Q: What does r²SCAN give for a neutral V(Ti) center in TiSi₂ (titanium disilicide) (Cmcm) (rich limits set by the pure elements or spontaneous vacancies, ignoring other compounds) (remark: not checked against measurements)?
A: The formation energy (Ti-rich) is 2.69 eV and the formation energy (Si-rich) is 1.27 eV.

Q: What does RPBE ΔSCF on r2SCAN+rVV10 geometries give for an N atom (bonded to 2 H and N, and to Ta of the surface; one of 2 alike) of intact adsorbed N2H4 on bare cubic TaN(100), distorted (coverage 0.65 per nm²) (remark: its lab check passed, but had no case like this; the thin slab distorts; the surface is metastable, as it has a lower form; the slab is probably too thin, so it may be 0.4 eV off)?
A: The core-level N 1s binding energy (from the Fermi level, calibrated to one measured line) is 401.70 eV and the core-level N 1s binding-energy shift (relative to the substrate's own line) is 3.25 eV.

Q: What does RPBE on r2SCAN geometries give for an added Mg atom in a-Hf₄₁Si₁₁N₄₈ (relaxed from the largest voids, mean over sites) (remark: the same calculation in r2SCAN missed its lab check; a learned potential made the glass; single hops understate the barrier to diffusion)?
A: The barrier of the easiest single hop is 1.26 eV and the solution energy at the easiest hop's saddle (against bulk Mg) is 1.89 eV.

Q: What does r²SCAN give for an O atom (bonded to 2 In and 2 Zn; 3.46 Å from the defect) at interstitial H (charge -1; as a hydroxyl; nearest metals In at 2.4 Å, Zn at 2.5 Å, Zn at 2.5 Å, In at 2.6 Å and Zn at 3.4 Å) in amorphous In-Zn oxide (In:Zn = 1:2) (remark: such values missed their lab check; a learned potential made the glass; it may ionize in a larger cell; metals trap two of the electrons, and in HSE06 such forms are almost never as stable as charge +1)?
A: The quadrupole coupling C_Q of ¹⁷O is 1.27 MHz and the field-gradient asymmetry η is 0.74.

Q: What does HSE give for Nb(Zr)–Cl(O) in monoclinic zirconium(IV) oxide (charge +1, spin 1/2, on the O site with 3 Zr at a mean 2.09 Å, about C1 symmetry, nucleus: Zr with 7 O at 2.05 to 2.26 Å, 3.48 Å from the atom with the most spin) (remark: not checked against measurements)?
A: The quadrupole coupling eQVzz/h of ⁹¹Zr is -22.3 MHz and the field-gradient asymmetry η is 0.47.

Q: What does r2SCAN+rVV10 give for polar orthorhombic (Pca21) HfO2 with Be on 3.12% of the cation sites and compensating vacancies on 1.56% of the O sites ((001) film at +2% biaxial strain, one quasi-random Hf31BeO63 cell, lowest unconstrained path found for polarization reversal in 32 formula units) (remark: not checked against measurements; the path passes a structure below both polar states)?
A: The switching barrier is 21.8 meV per formula unit.

Q: What does r²SCAN give for Ar hopping between interstitial positions in Ru (elemental ruthenium) (P6₃/mmc) (at the highest saddle for diffusion within the (001) plane, Ar next to 7 Ru)?
A: The Bader charge of Ar is -0.34 e and the Bader volume of Ar is 10.7 Å³.

Q: What does PBE0-D3(BJ)//ωB97X-D3(BJ) give for the gas-phase dissociative ionization e⁻ + AsCl2(NiPr2) → AsCl(NiPr2) + Cl⁺ + 2 e⁻ (remark: not checked against measurements)?
A: The thermochemical threshold energy at 0 K is 16.29 eV.

Task: estimate the HISS result for an interstitial O atom near the interface of a HfO₂ layer on Si(001) (0.5 Å into the amorphous HfO2 from interface 1, the upper (001) face of Si against HfO2, bonded to 1 Hf + 2 Si at charge 0, bonded to 1 Hf + 1 Si at charge -2, Fermi level at the VBM of Si, against O2 molecules) (remark: one site in one model; includes a wider rearrangement of the stack; not converged with the cell's size; not checked against measurements).
Answer: formation energy (charge -2) -0.66 eV

Q: What does HSE give for vacant O site near the boundary between HfO₂ and GaN(0001) (3.7 Å into the amorphous HfO2 from interface 1, the Ga face, (0001), of GaN against HfO2, at a site bonded to 3 Hf) (remark: one site in one model; shallow levels aren't counted; includes a wider rearrangement of the stack; a lower structure may be missing)?
A: The stable charge across the gap of GaN is 2 e.

Q: What does HSE give for monoclinic (P21/c) HfO2 with Ho on 18.8% of the cation sites and compensating vacancies on 4.69% of the O sites (stress-free, one quasi-random Hf26Ho6O61 cell)?
A: The mean static permittivity (at fixed strain) is 16.5, the lowest principal static permittivity (at fixed strain) is 14.8, the middle principal static permittivity (at fixed strain) is 16.9 and the highest principal static permittivity (at fixed strain) is 17.8.

Task: estimate the r²SCAN result for an In atom (bonded to 5 O; 3.96 Å from the defect) at an O vacancy (charge +2; the missing O was bonded to 2 In and 1 Zn; nearest metals Zn at 1.9 Å, In at 1.9 Å, In at 2.3 Å, In at 3.1 Å and In at 3.2 Å) in amorphous oxide with a metal composition of In:Ga:Zn = 4:1:1 (remark: not checked against measurements; a learned potential made the glass; without the cell's charged background, about 0.2 eV higher per unit of positive charge; with the core hole its sign may differ).
Answer: initial-state In 1s binding-energy shift (relative to its element's mean in the defect-free film) 0.14 eV and initial-state In 1s binding-energy shift (relative to the same atom without the defect) -0.02 eV

Task: estimate the HSE06 on r2SCAN geometries result for a Ga atom (bonded to 4 O; 3.99 Å from the defect) at interstitial H (charge +1; as a hydroxyl; nearest metals Ga at 2.6 Å, In at 2.7 Å, In at 2.7 Å, Zn at 3.2 Å and Ga at 3.2 Å) in amorphous oxide with a metal composition of In:Ga:Zn = 2:3:1 (remark: such values missed their lab check; a learned potential made the glass; includes a lasting rearrangement of the glass).
Answer: quadrupole coupling C_Q of ⁷¹Ga -12.2 MHz

Q: What does optB86b-vdW give for monolayer MgBr₂ on monolayer GaSe (parallel, AbbA CaB stacking) (sites lettered from the bottom, anions in capitals, strained to a common lattice) (remark: not checked against measurements; sensitive to the choice of valence shells)?
A: The energy relative to AbbA BcA stacking is 0.44 meV per unit cell and the interlayer spacing between the facing atomic planes is 3.268 Å.

Task: estimate the RPBE//r2SCAN+rVV10 result for the reaction N(surface) + 3 HF(g) → 3 F(surface) + NH3(g) on formerly bare ZrN(100) after exchanging 2.4 N per nm² for F at 3 F per N (0.84 nm² cell) (remark: not checked against measurements).
Answer: mean reaction energy (from zero up to this coverage) -3.74 eV and mean reaction energy (from 1.2 per nm² up to this coverage) -3.73 eV

Q: What does DD-PBE0 on HSE06 geometries give for N on Ge's site next to interstitial O in diamond-cubic Ge (Fd-3m) (at the measured lattice, charge 0, spin 1/2, about C1 symmetry, nucleus: Ge with 4 Ge at 2.45 Å, 4.03 Å from the atom with the most spin, the lower in isotropic coupling's size of 2 such) (remark: rough, as it's sensitive to the k-mesh; the isotropic part lacks core polarization)?
A: The isotropic ⁷³Ge hyperfine coupling a is -9.22 MHz and the axial ⁷³Ge hyperfine coupling b (A∥ = a + 2b) is -2.02 MHz.

Q: What does GGA-PBEsol give for an isolated Al adatom at an Co-alloyed B-type step edge on Al(111) (Co in alternate edge sites) (remark: the same calculation in r2SCAN+rVV10 missed its lab check on metal adatoms; the adatom is metastable, as it's lower once it enters or rearranges the surface; the adatom is partly embedded, or the surface buckles under it; the clean slab's structure differs between functionals; the added element's arrangement is assumed)?
A: The adsorption energy at the step's foot, from the free atom (negative if bound) is -3.988 eV.

Q: What does r2SCAN ΔSCF give for the nearest metal to an H on metal at an O vacancy holding two H (charge +2) in amorphous In-Ga-Zn oxide (In:Ga:Zn = 3:1:1) (remark: not checked against measurements; a learned potential made the glass; without the cell's charged background, about 0.2 eV higher per unit of positive charge)?
A: The core-level In 3d binding-energy shift (relative to its element's mean in the defect-free film, mean over 4 sites where that is In) is 0.17 eV, the core-level In 3d binding-energy shift (relative to its element's mean in the defect-free film, lowest of 4 sites where that is In) is -0.05 eV and the core-level In 3d binding-energy shift (relative to its element's mean in the defect-free film, highest of 4 sites where that is In) is 0.51 eV.

Q: What does r²SCAN give for a Feᵢ center in Ta (elemental tantalum) (Im3̄m) (remark: not checked against measurements)?
A: The solution energy (against bulk Fe) is 3.10 eV.

Q: What does r²SCAN give for Ta migration by the interstitial mechanism in IrSi (Pnma) (axes b < a < c) (remark: not checked against measurements)?
A: The migration barrier (along [010]) is 1.59 eV, the migration barrier (within the (100) plane) is 2.00 eV, the migration barrier (in all three dimensions) is 2.09 eV, the solution energy at the highest saddle (against bulk Ta) is 3.67 eV, the energy of the true interstitial above the lowest form, where it takes a host atom's site is 1.16 eV and the migration barrier as a true interstitial, never resting on a host atom's site is 0.93 eV.

Q: What does r2SCAN ΔSCF on r2SCAN+rVV10 geometries give for a C atom (in C5H7O2; bonded to 3 H and C; C-C 1.50 Å) of reacted acetylacetone (enol) (split into C5H7O2 (on Hf) and H (on O)) on hydroxylated monoclinic HfO2(-111), with 2.3 terminal OH, 2.3 bridging OH and 2.3 H2O per nm² (coverage 0.76 per nm²) (remark: its lab check passed, but had no case like this; other products may be lower)?
A: The core-level C 1s binding energy (from the vacuum level of the adsorbate-free surface, calibrated to one measured line) is 290.34 eV.

Q: What does PBEsol on rescaled r2SCAN geometries give for an isolated [111] nanowire with a diameter of 1.32 nm, made of CoSi (cobalt monosilicide) (P2₁3) (98 atoms per repeat, as Co49Si49)?
A: The density of states at the Fermi level is 0.619 states/(eV atom).

Task: estimate the HSE result for an O vacancy near the interface of Al2O3 on Ge(001) (6.0 Å into the amorphous Al2O3 from interface 1, the upper (001) face of Ge against Al2O3, at a site bonded to 3 Al) (remark: one site in one model; one charge is only metastable; includes a wider rearrangement of the stack; not converged with the cell's size; a lower structure may be missing; this method missed its lab check; includes rebonding).
Answer: mass-weighted displacement ΔQ between the charge states (+2/0) 21.5 amu^½ Å

Q: What does BEEF-vdW on rescaled rev-vdW-DF2 geometries give for Ag substituted for one N atom 2.1 Å below the TiN(100) surface (remark: the same calculation in rev-vdW-DF2 missed its lab check on pure metals)?
A: The substitution energy (Ag taken from solid Ag, N returned to gaseous NH3 minus 3/2 H2) is 7.82 eV and the segregation energy (from the like site 4.3 Å deep, negative if this site is favored) is -0.13 eV.

Task: estimate the RPBE//rev-vdW-DF2 result for the reaction Hf(cyclo[CCHCHCHCH])(NH)Cl* → Hf(NH)Cl* + cyclo[CCHCHCHCH]* on Hf/N-terminated HfN(100) (remark: this method puts whole depositions too far uphill).
Answer: reaction energy (each species adsorbed separately) 1.31 eV

Q: What does HSE06 (partly with r2SCAN force constants) + T-matrix and Boltzmann transport give for an Y(Si) center in 3C-carborundum (charge +1, 2 unpaired electrons, no free-carrier scattering, 1e20 defects/cm³) (remark: the same calculation in r2SCAN missed its lab check on dopants that give free carriers; the defect's scattering is probably a little low; leaves out scattering by the defect's spin or reorientation; from a small supercell, whose images affect the defect strongly)?
A: The mean phonon-defect scattering rate from the force-constant change alone (2 THz) is 1.2 ns⁻¹, the mean phonon-defect scattering rate from the force-constant change alone (3 THz) is 11 ns⁻¹, the mean phonon-defect scattering rate from the force-constant change alone (4 THz) is 210 ns⁻¹, the mean phonon-defect scattering rate from the force-constant change alone (6 THz) is 250 ns⁻¹, the mean phonon-defect scattering rate from the force-constant change alone (8 THz) is 130 ns⁻¹ and the mean phonon-defect scattering rate from the force-constant change alone (12 THz) is 82 ns⁻¹.

Q: What does HSE06 on r2SCAN geometries give for an O atom (bonded to 2 In and 1 Ga; to 2 In and 2 Ga without the defect; 3.24 Å from the defect) at an O vacancy (charge 0; the missing O was bonded to 1 In and 2 Ga; nearest metals In at 1.8 Å, Ga at 1.8 Å, Ga at 2.7 Å, Ga at 3.0 Å and In at 3.6 Å) in a-InGaO (In:Ga = 2:1) (remark: such values missed their lab check; a learned potential made the glass; the structure isn't a minimum in HSE06; it may ionize in a larger cell)?
A: The quadrupole coupling C_Q of ¹⁷O is 4.08 MHz.

Q: What does r2SCAN on r2SCAN+rVV10 geometries give for the reaction Te-O + NH3 → Te-NH2 + H-O of one molecule with one Te-O bond in TeO₂ in non-crystalline form (mean over 3 typical bonds) (remark: barely checked against measurements; a learned potential made the glass; probably about 0.2 eV too low, to judge by coupled cluster on molecules; many such bonds gave no path; at some sites the attacked bond doesn't fully break; at some sites a higher saddle may lie on the way)?
A: The transition-state energy (relative to the free gas and the empty glass) is 1.94 eV.

Task: estimate the r²SCAN result for the (10-10) surface of AuSn (P63/mmc) (NiAs-type structure, 18.9 Å slab, cut between atomic planes 1.26 Å apart, with Sn outermost on both sides, reconstructed in a cell of 4.36 × 11.21 Å).
Answer: work function 4.32 eV

Task: estimate the r2SCAN+rVV10 result for polar orthorhombic (Pca21) ZrO₂ with V on 3.12% of the cation sites and N on 1.56% of the anion sites (stress-free, one quasi-random Zr31VO63N cell, single domain, axis 1 the long one and 3 along the polarization as counted from fluorite) (remark: not checked against measurements; functionals disagree widely).
Answer: piezoelectric constant d33 -2.5 pm/V and piezoelectric constant d33,f of a clamped film (along c) -4.71 pm/V

Q: What does ωB97M-V/SMD//B3LYP-D4 give for the first transition state in the aqueous cleavage of the Si-O bond of SiF3-OHf(OH)3 (a cluster model of a silicate of Hf) by acid hydrolysis with H3O⁺ (3 further explicit waters, etchant at 1 mol/L, associative path; at this point: Si-O forms and H transfer)?
A: The Si-O Wiberg bond order (bond to the leaving group) is 0.76, the intrinsic atomic orbital charge on the central Si is 2.02 e, the intrinsic atomic orbital charge on the leaving O is -0.94 e and the Si-O Wiberg bond order (forming bond) is 0.42.

Task: estimate the RPBE on rescaled r2SCAN geometries result for the Ti-Cl pair (Ti on Mo's site and Cl on Mo's site) in Mo (Im-3m) (108-site supercell, 2.60 Å apart, on lattice sites 3.15 Å apart, sharing 4 host neighbours) (remark: the same calculation in r2SCAN missed its lab check on indium's pairs in Cu and Ag).
Answer: binding energy (positive if they attract) 0.176 eV